Simulation summary

We ran r2SCAN on a Zn atom (bonded to 4 O at 1.87 to 2.12 Å) in a-InGaZnO4 obtained at a quenching rate of 270 K ps⁻¹ (no defects, quench #5) (remark: such values missed their lab check; a learned potential made the glass) and found that its ⁶⁷Zn C_Q is 30.7 MHz and its asymmetry parameter η of the electric field gradient tensor is 0.73. When gaseous AlCl(OH) (name: chloro(hydroxo)aluminium) is calculated with ωB97M-V//ωB97X-D3(BJ) (remark: not checked against measurements), the vertical IP is 8.41 eV, the adiabatic ionization energy is 7.45 eV, the vertical electron affinity EA_v is 1.53 eV, the adiabatic electron affinity is 2.05 eV and the vertical detachment energy of the anion is 2.58 eV. When the gas-phase dissociation Mo(CO)4(NMe3) → Mo(CO)3(NMe3) + CO is calculated with r2SCAN-D4//ωB97X-D3(BJ) (remark: not checked against measurements), the BDE at 0 K is 1.69 eV. When the reaction HF(g) → F(surface) + 1/2 H2(g) on 1L-MoS2 after adsorption of 1.4 F/nm² (lateral cell area of 1.40 nm²) is calculated with HSE06//r2SCAN+rVV10 (remark: not checked against measurements), the avg. reaction energy, zero to current coverage is 2.19 eV. We ran DD-RSH-CAM on a substitutional sulfur impurity at the oxygen site (SO) in trigonal FOY and found that its closest sulfur–oxygen distance, charge state +6 is 1.49 Å, its off-center distance of the S dopant, charge state +6 is 1.11 Å, its closest sulfur–oxygen distance, charge state +2 is 1.65 Å, its off-center distance of the S dopant, charge state +2 is 0.25 Å, its closest sulfur–yttrium distance, charge state 0 is 2.51 Å and its off-center distance of the S dopant, charge state 0 is 0.30 Å. We ran r2SCAN on Rh (space group Fm-3m) (relaxed [111] tensile loading at a fixed hydrostatic pressure of 8 GPa, with the pressurized crystal as the stress and strain reference) (remark: run without spin, though a magnetic state lies lower at the highest stress; past the first instability in r2SCAN) and found that its lowest normal-mode frequency of a small supercell at tensile strain ε = 10% (centre-of-mass translations omitted, negative for an unstable mode) is -0.97 THz and its lowest normal-mode frequency of a small supercell at tensile strain ε = 17.5% (centre-of-mass translations omitted, negative for an unstable mode) is -3.32 THz. When the (101) surface of CuAl2 (space group I4/mcm) (outer planes as cut: Al/Al/Cu/Al at depths of 0.0/1.2/1.5/1.9 Å, axes: 6.0 × 6.0 × 4.9 Å) is calculated with rev-vdW-DF2 (remark: not checked against measurements), the specific surface energy (at mid-range chemical potentials) is 1.2 J m⁻², the specific surface energy (Al-poor limit) is 1.2 J m⁻² and the specific surface energy (Al-rich limit) is 1.2 J m⁻². When the aqueous cleavage of the Ga-As bond of Ga(OH)2(H2O)-AsH2 (a cluster model of GaAs) by acid hydrolysis with H3O⁺ (6 further explicit waters, etchant at 1 mol/L, hydrolysis) is calculated with ωB97M-V/SMD//B3LYP-D4 (remark: this method missed its lab check; the change with temperature is unreliable; the metal has fewer neighbors than in many solids, so may react far more easily than its film; the metal may hold too few waters; ωB97M-V's barriers on metals are below measured ones), the largest free energy barrier at 80 °C measured from the reactants or any preceding minimum is 82.2 kJ/mol, the log10 of the pseudo-first-order Eyring rate constant per bond in s⁻¹ at 80 °C and 1 mol/L etchant is 0.7, the largest free energy barrier at 160 °C measured from the reactants or any preceding minimum is 84.9 kJ/mol and the log10 of the pseudo-first-order Eyring rate constant per bond in s⁻¹ at 160 °C and 1 mol/L etchant is 2.7. When gaseous MoCl2(NCMe) (name: (acetonitrile)dichloromolybdenum) is calculated with CCSD(T)//ωB97X-D3(BJ) (remark: not checked against measurements), the vertical IP is 8.47 eV, the first adiabatic ionization energy (cation relaxes to a rearranged structure) is 7.57 eV and the vertical electron affinity EA_v is 1.41 eV. We ran binary-encounter-Bethe (BEB) theory on Hartree-Fock orbitals with an ωB97M-V threshold on gaseous In(NMe2) (name: (dimethylamido)indium) (remark: not checked against measurements) and found that its total electron ionization (EI) cross-section maximum is 12.9 Å² and its electron energy at the peak of the ionisation cross section is 71 eV. When single Pt atom on freestanding 1H-TaS2 monolayer with one S vacancy in the top S layer (deposited from above, final relaxed position, 47 atoms in the periodic sheet) is calculated with rev-vdW-DF2, the work function on the adatom side of the sheet is 5.92 eV. We ran ωB97X-D3(BJ) on gaseous SeOBr2 (name: dibromooxoselenium) and found that its Hirshfeld atomic charge of Se is 0.48 e, its Hirshfeld atomic charge of O is -0.32 e and its charge on each bromine atom by Hirshfeld partitioning is -0.08 e.